Computed values

At the DFT (r2SCAN) level, an O atom (bonded to 1 In and 2 Ga at 1.83 to 2.10 Å) in amorphous InGaZnO₄ (pristine, quenched model 4) (remark: such values missed their lab check; a learned potential made the glass) shows a ¹⁷O quadrupolar coupling constant C_Q of 4.78 MHz and a η (EFG) of 0.01.